Simulation summary

At the PET-OMat-S (machine-learned potential) level, MnNiPI [P3m1] (remark: without LO-TO splitting) shows a top optical phonon of 285 cm-1. At the MACE-MPA-0 (machine-learned potential) level, monoclinic SnCO₄ [C2/m] shows an energy of formation of -1.22 eV/atom. At the r2SCAN level, monoclinic RbCoCrF₆ [C2/m] shows a net moment of 0.33 μB/atom. At the r2SCAN level, Tl3AsSe3 [R3m] shows a lattice constant a of 10.05 Å, a lattice constant c of 7.213 Å, a density of 7.298 g/cm³ and a mean distance to the nearest neighbour of 2.732 Å. Measurements on Tl3AsSe3 (R3m) find a = 9.8, c = 7.08 Å and a density of 7.7 g/cm³. According to rev-vdW-DF2, trigonal SnPd₄Te₅Se₅ [P3m1] ([1-100] axis strained uniaxially by -0.75%) has a volume of 23.3 Å³/atom. At the LDA level, orthorhombic RbYCdN₂ [Ima2] shows a calculated band gap of 0.26 eV. At the HSE06@PBE level, cubic LaAlO3 [Pm-3m] shows a calculated smallest direct gap of 5.357 eV. As measured, LaAlO3 (perovskite, R-3c) has a band gap of 5.6 eV. According to PET-OMAD-S (machine-learned potential), Ga3AlAs3Sb [Pmm2] has a lowest optical phonon at the zone centre (negative if imaginary) of 55.92 cm⁻¹.